1. Ga4Se3S (P3m1): MACE-MPA-0+D3(BJ) (machine-learned potential) enthalpy of formation -0.63 eV per atom